Calculated properties

r2SCAN+rVV10 gives ZrO2 (polar orthorhombic Pca2₁) doped with Ca on 3.12% of the cation sublattice and charge-balanced by vacancies on 1.56% of O sites (ε = -3% (biaxial), (001) film, Zr31CaO63 SQS supercell, uniform P reversal, spacer and polar layers trading places) (remark: not checked against measurements) a switching barrier of 49.7 meV per formula unit, an energy of the reversed state relative to the start, with the dopants left in place of 26.7 meV per formula unit and a spontaneous polarization (half the charge switched along c) of 58.1 μC/cm². r2SCAN predicts that a free-standing 0.63 nm thick (100) film of Mo (space group Im-3m) (4 atomic layers, with 10.1 N atoms/nm² adsorbed in an ordered layer on the top face, 300 K, current along [011]) (remark: not checked against measurements; magnetic here, unlike the bulk, perhaps spuriously; functionals differ widely on its moments) has a ballistic conductance per width (Fermi level shifted by -0.2 eV) of 7.83 G₀/nm, a ballistic conductance per width (Fermi level shifted by -0.1 eV) of 7.88 G₀/nm, a ballistic conductance per width (Fermi level shifted by +0.1 eV) of 8.81 G₀/nm and a ballistic conductance per width (Fermi level shifted by +0.2 eV) of 9.28 G₀/nm. ωB97M-V//ωB97X-D3(BJ) predicts that gaseous MoH (name: molybdenum monohydride) (remark: a ground state's spin is unsure) has a Mo 5s share of the extra electron's orbital in the relaxed anion of 72 %, a H 1s share of the extra electron's orbital in the relaxed anion of 6 %, a share of the extra electron's orbital in the relaxed anion that lies outside the free atoms' occupied shells of 18 % and a root-mean-square radius of the extra electron's orbital in the relaxed anion of 3.0 Å. PBE0-D3(BJ)//ωB97X-D3(BJ) gives the gas-phase dissociation Rh(hfac)(C2H4) → Rh(hfac) + C2H4 (hfac: hexafluoroacetylacetonato) (remark: not checked against measurements; a ground state's spin is unsure) a bond dissociation energy at 0 K of 1.85 eV. LAK + Boltzmann transport with a constant mean free path predicts that La2Rh2Cd (space group P4/mbm, no. 127) (r2SCAN-relaxed structure) (remark: the same calculation in r2SCAN missed its lab check) has an ordinary weak-field Hall coefficient at 295 K (negative if electron-like) (field along a) of -3.31 ×10⁻¹⁰ m³/C, an ordinary weak-field Hall coefficient at 295 K (negative if electron-like) (field along c) of -5.56 ×10⁻¹⁰ m³/C and an ordinary weak-field Hall coefficient at 295 K (negative if electron-like) (averaged over directions) of -4.06 ×10⁻¹⁰ m³/C. ωB97X-D3(BJ) gives gaseous SnMe3F⁺ (doublet, cation of: fluorotrimethyltin) a largest C-Sn-F angle of 109 degrees. RPBE//r2SCAN+rVV10 gives the etch step *IrF2 + *F → IrF3(g) (the Ir is an adatom, and takes F from the terrace) on F-covered Ir(111) (1.0 F atoms per nm² on the terrace) (cell area 1.02 nm²) (remark: not checked against measurements; a higher saddle may lie on the way; the saddle may be that of another motion) an activation barrier of 0.19 eV and a reverse barrier (from the adsorbed products) of 0.27 eV. r2SCAN+rVV10 gives the etch step (*O)3SiF + PF3(g) → (*O)2SiF2 + *OPF2 (PF3 breaking the Si-O back bond) on α-cristobalite SiO2(101) surface with 4.9 single silanols/nm² (in-plane cell area of 1.63 nm²) (remark: charges from the smooth valence density) a Bader charge of the reacting Si atom at the transition state of 3.26 e, a Bader charge of the reacting O atom at the transition state of -1.55 e, a Bader charge of the reacting P atom at the transition state of 2.28 e and a Bader charge of the reacting F atom at the transition state of -0.80 e. r2SCAN+rVV10 predicts that ZrO2 (polar orthorhombic Pca2₁) doped with Ga on 6.25% of the cation sublattice and charge-balanced by vacancies on 1.56% of O sites ((001) thin film under +1% biaxial strain, one quasirandom Zr30Ga2O63 supercell) has an effective coordination number of Ga of 4.7, a mean bond length of Ga of 1.953 Å, an effective coordination number of Zr of 6.5, a mean bond length of Zr of 2.143 Å, an effective coordination number of O of 3.2 and a mean bond length of O of 2.131 Å. r2SCAN+rVV10 predicts that polar orthorhombic (Pca21) HfO2 with Y on 6.25% of the cation sites and compensating vacancies on 1.56% of the O sites (stress-free, one quasi-random Hf30Y2O63 cell, single domain, axis 1 the long one and 3 along the polarization as counted from fluorite) (remark: not checked against measurements) has an elastic constant C11 of 388 GPa, an elastic constant C22 of 398 GPa, an elastic constant C33 of 393 GPa, an elastic constant C23 of 130 GPa, an elastic constant C13 of 119 GPa and an elastic constant C12 of 153 GPa. DD-RSH-CAM predicts that the point defect Al(i) in greenockite (CdS) (remark: a lower state may be missing; the guest may have taken a host atom's site; a charge may not be stable; this method missed its lab check on levels) has a zero phonon line (hole capture at charge +2) of 2.07 eV, a relaxation energy (hole capture at charge +2) of 0.53 eV, a mean phonon energy (hole capture at charge +2) of 31 meV, a lower bound on the Huang Rhys factor (hole capture at charge +2) of 17.0, a classical barrier to nonradiative capture (hole capture at charge +2) of 1.11 eV and an emission peak if radiative (hole capture at charge +2) of 1.53 eV. optB88-vdW//rev-vdW-DF2 predicts that SiBr2I2* → SiBrI2* + Br* on C49 TiSi2(021) (Si-terminated, a < c < b setting) (remark: not checked against measurements; the surface itself rearranges; an adsorbate has partly split) has a reaction energy (each species adsorbed separately) of -1.54 eV. PBE0-D3(BJ)//ωB97X-D3(BJ) gives gaseous TiF4(CO) (name: carbonyltetrafluorotitanium) (remark: not checked against measurements) a vertical ionization energy of 13.69 eV, a vertical electron affinity of 0.64 eV, an adiabatic electron affinity of 1.49 eV and an anion vertical detachment energy of 2.44 eV. rev-vdW-DF2 predicts that CH2C_ad on the mixed Ni–Si termination of NiSi(111) already covered by Si adatoms at an areal density of 13.0 nm⁻² (A = 1.16 nm²) has a net Bader charge on the adsorbate of -2.14 e, a work function change on adsorption of -0.12 eV and a highest harmonic wavenumber of the adsorbate of 2973 cm-1. HISS predicts that the point defect P(O) in alpha-Al2O3 (space group R-3c, no. 167) (spin magnetic moments of 1 and 0 μB in charge states +4 and +3, respectively) (remark: it has rearranged away from the named sites; an unsure charge correction; such values missed their lab check) has a vertical emission energy if radiative (electron capture at charge +4) of 3.91 eV, a vertical photoionization energy (electron release from charge +3) of 7.61 eV, a vertical emission energy if radiative (hole capture at charge +3) of 1.84 eV and a vertical photoionization energy (hole release from charge +4) of 5.54 eV. scalar-relativistic Hartree-Fock predicts that the Se + Sr system (two neutral atoms in free space) (lowest state found, head-on (180° c.m. scattering), c.m. energies) (remark: not checked against measurements) has a distance of closest approach (at 1000 eV) of 0.621 Å and a distance of closest approach (at 3000 eV) of 0.4381 Å.